Calculated properties

[GGA-PBEsol] Cl5Pb2Rb (I4/mcm, No. 140), under 3 GPa pressure: average electron effective mass = 0.49 m_e
[GGA-PBEsol] BaF6Te (Fdd2, No. 43): average electron effective mass = 3.42 m_e
[r²SCAN] Ruddlesden-Popper O4Sr2Zr, biaxially strained by +1.6% in the (001) plane (remark: doubtful): average electron effective mass = 0.56 m_e
[LAK] In3AlN4 (Pm), +1.5% biaxial strain in the (001) plane: average electron effective mass = 0.13 m_e
[LDA] HfO4Sn (Cmmm, No. 65), biaxially strained by +0.8% in the (100) plane: average electron effective mass = 0.35 m_e
[GGA-PBEsol] Ge5O3Se3Sn, two-dimensional (2D) nanosheet: average electron effective mass = 1.52 m_e
[WC] GaMgO4Sc (R3m, No. 160): average electron effective mass = 0.41 m_e
[GGA-PBE] CuNbO3 (R-3c, No. 167), uniaxial ε_[11-20] = -3%, ε⊥ = 0 (remark: doubtful): average electron effective mass = 0.51 m_e
[r²SCAN+rVV10] TiSi2N4 (R3m): average electron effective mass = 0.85 m_e
[GGA-PBEsol] monoclinic HfO2 (P21/c), +2.4% biaxial strain in the (001) plane: average electron effective mass = 1.36 m_e
[GGA-PBE] Zn5S2SeTe2 (C222): average electron effective mass = 0.10 m_e
[PBE+U] CuO6Pb2Te (I4/m, No. 87): average electron effective mass = 1.61 m_e
[optB88-vdW] ScGaO3 (C2/m) (remark: doubtful): average electron effective mass = 1.19 m_e
[SCAN] HfLaNO2 (I212121, No. 24): average electron effective mass = 0.65 m_e
[LDA] GeSe, two-dimensional (2D) nanosheet, cell parameters taken from GeTe: average electron effective mass = 0.14 m_e
[GGA-PBE] B2O6ScY (R-3, No. 148), biaxially strained by +3% in the (0001) plane: average electron effective mass = 1.69 m_e